FeAsTe (No. 14) was studied in SevenNet-l3i5 (machine-learned potential), where its cell volume per atom equals 18 A^3/atom.
Within hybrid DFT (HSE06), titanium incorporated on the tantalum sublattice (Ti_Ta) in WTaGe (No. 157) (1 in every 9 substituted) is found to have a substitution energy E_sub of -0.4 eV.
Within DFT (r2SCAN), NiPt2Co (No. 123) is found to have a density of electronic states g(E) within roughly 0.2 eV on either side of the Fermi level of 0.973 states/eV per atom, an average electron speed at the Fermi level of 3.975 10⁵ m/s, a spin polarization around the Fermi energy of -65.80 % and a maximum spin magnetic moment on a single atom of 2.163 μ_B.
Mo8Ru (I4/mmm) was studied in hybrid DFT (HSE06), where its density of electronic states g(E) within roughly 0.2 eV on either side of the Fermi level equals 0.672 states/eV per atom.
Within DFT (r2SCAN), a neutral indium vacancy (V_In) (site 2 of 2) in Al3GaIn2P6 (No. 156) (supercell size: 36 atoms, reference: pure elements) is found to have a formation energy of 4.1 eV.
Within BEEF-vdW, Co3Si (No. 63) is found to have a computed bandgap energy of 0.0 eV. Measurements on Co3Si (phase not stated) find a band gap of 0 eV (metallic, no gap).
Sn substituting for Sb in Ca4InSb (P4/mmm) (1 in 4) was studied in hybrid DFT (HSE06), where its substitution energy E_sub equals 1.2 eV.
Within DFT (r2SCAN), a neutral silver antisite on the selenium site (Ag_Se) in Ag2Ba2SeTeF2 (No. 99) (periodic cell with 32 atoms) (remark: doubtful) is found to have a total magnetic moment per cell of 1 μ_B.
The (110) face of Bi4Sc2Ba3 (No. 12) (13.8-Å-thick slab) was studied in DFT (PBEsol), where its computed E_g (direct) equals 0.377 eV.
The (100) face of SrLi2AsH (No. 63) (4.2-Å-thick slab) was studied in SG4, where its computed E_g (direct) equals 1.533 eV.
Within rSCAN, AlCuSTe (No. 9) is found to have an electron effective mass of 0.18 m0.
HfTe2Cl2 (C2/m) was studied in rev-vdW-DF2, where its optical reflectivity at a wavelength of 589 nm equals 23.71 %, its refractive index n (λ = 589 nm) equals 2.196, its absorption index k at 589 nm equals 1.140, its refractive index n (λ = 193 nm) equals 1.825 and its absorption index k at 193 nm equals 1.498.